Calculated properties

DD-RSH-CAM gives interstitial Mg in wurtzite InN (P63mc) (remark: a further charge may be stable; a lower state may be missing; this method missed its lab check) a highest stable charge of 2 e and a lowest stable charge of 0.00 e. r²SCAN with HSE06 band edges gives an As dopant on a Hf site (As$_{\mathrm{Hf}}$) in ordered Hf$_{0.5}$Zr$_{0.5}$O$_2$ (Cmmm) (remark: this method missed its lab check) a highest stable charge of 1 e and a lowest stable charge of -1 e. dielectric-dependent range-separated hybrid r²SCAN predicts that Sb substitutional at the W site of freestanding single-layer 2H-WSe$_2$ (remark: a charge is only barely stable) has a highest stable charge of 1 e and a lowest stable charge of -2 e. HSE06 hybrid DFT gives Cu at an interstitial site (Cu$_{\mathrm{i}}$) in orthorhombic GeSe (remark: a lower state may be missing; this method missed its lab check) a highest stable charge of 1 e and a lowest stable charge of -1 e. r²SCAN with HSE06 band edges predicts that Ni at an interstitial site (Ni$_{\mathrm{i}}$) in cassiterite (O$_2$Sn) (remark: a lower state may be missing; a further charge may be stable) has a highest stable charge of 3 e and a lowest stable charge of 1 e. HSE06 hybrid DFT gives Hf on Ga's site in CuAu-ordered GaAlAs2 (P-4m2) (an ordered alloy) (remark: this method missed its lab check) a highest stable charge of 1 e and a lowest stable charge of 0.00 e. HSE06 hybrid DFT predicts that O at an interstitial site (O$_{\mathrm{i}}$) in α-N$_4$Si$_3$ (P31c) (remark: a lower state may be missing; this method missed its lab check) has a highest stable charge of 1 e and a lowest stable charge of -2 e. r²SCAN with HSE06 band edges predicts that H at an interstitial site (H$_{\mathrm{i}}$) in ferroelectric orthorhombic O$_2$Zr (remark: a lower state may be missing) has a highest stable charge of 1 e and a lowest stable charge of -1 e.